HSE06 run on α-aluminium oxide, interstitial iridium, defect charge 0, electron spin 1/2, point symmetry ~C1 (remark: this charge is never the stable one) finished: net unpaired spin on all aluminum atoms combined = -0.01 electrons, net unpaired spin on all iridium atoms combined = 0.76 electrons, net unpaired spin on all oxygen atoms combined = 0.26 electrons